Ti3HfCN3 (R3m), +3% biaxial strain in the (0001) plane by r2SCAN meta-GGA → lattice constant a 3.165 Å, lattice constant c 29.46 Å, density 7.334 g/cm³, mean distance to the nearest neighbour 2.180 Å, shortest distance from N to its first shell of neighbours 2.145 Å, longest distance from N to its first shell of neighbours 2.252 Å
β-Cu$_2$P$_2$O$_7$ (#12), -0.5% biaxial strain in the (100) plane by DFT (PBEsol) (remark: not the ground state) → density of states within about 0.4 eV of the Fermi level 0.178 states/eV per atom, spin polarisation near the Fermi level -18.48 %, largest spin moment on one atom 0.602 μB, energy relative to the unstrained cell 0.447 meV/atom, mean in-plane stress, positive in tension -0.933 GPa
TaNb2CN2 (Imm2), -2% biaxial strain in the (010) plane by PET-OMat-S (machine-learned potential) → volume 11 Å³ per atom
AlGa$_7$N$_3$As$_5$ (#8) by WC → volume 18 Å³ per atom
MnSe (P63/mmc) by rSCAN (remark: not the ground state) → density of states within about 0.2 eV of the Fermi level 0.488 states/eV per atom, mean Fermi velocity 4.697 10⁵ m/s, spin polarisation near the Fermi level 30.15 %, largest spin moment on one atom 4.102 μB
CsAsF$_6$ (#148) by DFT (PBEsol) → mean electron mass 0.92 electron masses
ScAlO3 (R3c), +3% biaxial strain in the (0001) plane by rigid-ion Morse (force field) → lowest optical phonon at the zone centre (negative if imaginary) 193.3 cm⁻¹
BiHfSrKO$_6$ (#216), -0.75% biaxial strain in the (111) plane by DFT (PBE) → volume 14 Å³ per atom
Al$_2$Eu (#227) by r2SCAN meta-GGA → net moment 2.4 μB per atom
ordered Ga$_{0.5}$Al$_{0.5}$N (#166) by PET-OMAD-S (machine-learned potential) → energy of formation -0.8 eV per atom
CdZnTe2 (P3m1), -2.4% biaxial strain in the (0001) plane by bond-order (force field) → energy relative to the unstrained cell 7.345 meV/atom, mean in-plane stress, positive in tension -1.728 GPa
NiCoHfSi$_2$ (#119) by r2SCAN meta-GGA (remark: doubtful: it includes the strain energy of another functional's geometry) → energy of formation -0.7 eV per atom
Mo4S7Se (Cm) by PBE+D3(BJ) → energy of formation -1.0 eV per atom
SiGe9 (Imm2) by r2SCAN meta-GGA → hole mass (harmonic mean over directions) 0.074 m_e
AlTi$_2$N$_3$ (#164), at 8 GPa by DFT-LDA → density of states within about 0.2 eV of the Fermi level 0.247 states/eV per atom
HfSSe (#156), +1.5% biaxial strain in the (0001) plane by rev-vdW-DF2 → lowest optical phonon at the zone centre (negative if imaginary) 105.4 cm⁻¹